We ran r2SCAN on the (100) hafnium germanate surface (space group P-421m) (9.2 Å film) and found that its electron affinity is 3.9 eV.

Measurements on Lu2O3 (cubic, Ia-3) find a band gap of 5.8 eV. We ran HSE06 on lutetium(III) oxide (space group R-3c) and found that its calculated smallest direct gap is 5.862 eV.

We ran PBEsol on a substitutional Zn impurity at the Al site (Zn_Al) (site 1 of 2) in ordered AlAs0.25Sb0.75 (space group I-42m) (1 in 16) and found that its substitution energy is 0.7 eV.

When the (101) Ir1 Ru2 Si3 surface (space group P4/mmm) (8.4 Å film) is calculated with r2SCAN+SOC, the density of states within about 0.2 eV of the Fermi level is 0.398 states/eV per atom.

When a substitutional Co impurity at the Mn site (Co_Mn) in As2 Mn1 Ni1 Sr1 (space group I-4m2) (1 in 5) is calculated with MACE-MPA-0 (machine-learned potential), the substitution energy is 0.1 eV.

When Al5PSb3As (space group Cm) is calculated with SCAN, the hole mass (harmonic mean over directions) is 0.318 m_e.

We ran HSE06 on the (11-20) In1 S1 Sc2 surface (space group R3m) (3.5 Å film) and found that its density of states within about 0.2 eV of the Fermi level is 0.753 states/eV per atom.

We ran SCAN+rVV10 on Ge1 Pb1 Pd6 Sc1 (space group P-6) and found that its formation energy is -0.5 eV/atom.

When Ba3 Lu2 O6 (space group I4/mmm) is calculated with HSE06, the volume is 18 Å³/atom.

We ran MEAM (force field) on Co3 Fe1 Ni4 (space group R3m) and found that its bulk modulus is 209 GPa.

When the (10-11) surface of CaZrO3 (space group R-3) (9.2 Å film) is calculated with HSE06, the ionization energy is 6.1 eV.

We ran HISS on a neutral As vacancy in InAl4P4As (space group R3m) (40-atom cell) and found that its calculated gap between filled and empty levels is 0.000 eV.

In experiments on MgSO4 (orthorhombic, Cmcm), the refractive index is 1.56 (at 589 nm, single value). We ran PBEsol on MgSO4 (space group I-4) and found that its onset of strong absorption (10 per μm) is 7.720 eV, its reflectance at 589 nm is 3.694 %, its refractive index at 589 nm is 1.476, its extinction coefficient at 589 nm is 0.000, its refractive index at 193 nm is 1.654 and its extinction coefficient at 193 nm is 0.005.

We ran LDA on Br2 Cl2 I2 Rb2 Te1 (space group C2/m) and found that its shear modulus (Hill average) is 9.44 GPa, its Young's modulus (Hill average) is 25.16 GPa, its energy of mixing from Rb2TeBr4I2 and Rb2TeCl4I2 in the I4/m structure is -1.031 meV/atom, its Poisson's ratio (Hill average) is 0.333, its longitudinal speed of sound in a polycrystal is 2.869 km/s and its transverse speed of sound in a polycrystal is 1.435 km/s.

When ScAg3P2O8 (space group C2/m) is calculated with PBEsol, the volume is 13 Å³/atom.

We ran r2SCAN on Ba1 Pt1 Zn1 (space group P63/mmc) and found that its lattice constant a is 4.433 Å and its lattice constant c is 18.38 Å.

We ran HSE06 on a substitutional Si impurity at the vanadium site (Si_V) in Cr3Si-type V3Ge (1 in 24) and found that its density of states within about 0.4 eV of the Fermi level is 0.620 states/eV per atom.

We ran PBEsol on AuIn2 (space group Fm-3m) and found that its density of states within about 0.4 eV of the Fermi level is 0.318 states/eV per atom.

We ran r2SCAN+D3(BJ)-ATM on a neutral H interstitial in K3BiAs6Se12 (space group P-3) (44-atom cell) and found that its net spin moment of the cell is 1 μB and its largest spin moment on one atom is 0.226 μB.

We ran HISS+SOC on a (0001) surface slab of calcium metal (about 13 Å thick) and found that its work function is 3.2 eV.

We ran HSE06 on a substitutional Te impurity at the Se site (Te_Se) (site 1 of 2) in a sheet of In2 S1 Se2 (1 in 8) and found that its lattice constant a is 4.015 Å, its lattice constant b is 6.957 Å, its height between the outermost atoms is 7.762 Å, its mean distance from the doped site to its 3 nearest neighbours is 2.808 Å and its change in area per atom is 1.911 %.

When a substitutional Ba impurity at the Rb site (Ba_Rb) in Pd1 Rb2 Se2 (space group Immm) (1 in 16) is calculated with r2SCAN+SOC (remark: doubtful: it includes the strain energy of another functional's geometry), the substitution energy is -1.1 eV.

When the (100) In1 Rh8 surface (space group I4/mmm) (8.1 Å film) is calculated with LDA, the density of states within about 0.2 eV of the Fermi level is 1.753 states/eV per atom.

When a substitutional P impurity at the S site (P_S) (site 5 of 8) in Pt2 S8 Se2 Sn3 (space group P3m1) (1 in 24) is calculated with PET-MAD-S 1.6+D3(BJ) (machine-learned potential), the substitution energy is 0.8 eV.

We ran r2SCAN+rVV10 on In substituting for Zn in SrZn2 (space group P6/mmm) (1 in 24) and found that its substitution energy is -0.5 eV.

When Au2Rh2Ge2Se7S (space group Cm) is calculated with HSE06, the calculated band gap is 0.7 eV.

We ran r2SCAN on a substitutional Zn impurity at the Au site (Zn_Au) (site 2 of 2) in Au4 Sc5 Zr1 (space group P4/mmm) (1 in 16) and found that its substitution energy is 0.8 eV.

In the lab, undoped GeS2 (phase not stated) shows a band gap of 3.4 eV. When a substitutional Cd impurity at the Ge site (Cd_Ge) in germanium(IV) sulfide (space group I-42d) (1 in 10) is calculated with DSH, the calculated widest gap near the Fermi level is 3.055 eV, the calculated gap between filled and empty levels is 0.000 eV, the net spin moment of the cell is 2 μB and the largest spin moment on one atom is 0.269 μB.

We ran PBEsol on a substitutional P impurity at the Te site (P_Te) in Te1 Y5 (space group P4/mmm) (1 in 4) and found that its substitution energy is 0.2 eV.

We ran r2SCAN on a substitutional Sn impurity at the Sb site (Sn_Sb) (site 4 of 4) in Al1 As2 Ga5 Sb4 (space group Pmm2) (1 in 8) (remark: doubtful) and found that its substitution energy is 0.9 eV.

Experimentally, HgS (phase not stated) has an ionisation energy of 5.9 eV (photoelectric threshold). We ran r2SCAN on the (100) mercuric sulfide surface (space group Pmmn) (8.4 Å film) and found that its ionization energy is 6.0 eV.

When MoSi5C6 (space group P3m1) is calculated with PBEsol, the density of states within about 0.4 eV of the Fermi level is 0.185 states/eV per atom.